| formula | symmetry | system | functional | energy of a vacancy of Zn with the RPA's correction [eV] |
|---|---|---|---|---|
| zinc germanium diphosphide | P-4m2, no. 115 | neutral V_Zn defect | r2SCAN with the RPA's correction | 2.91 |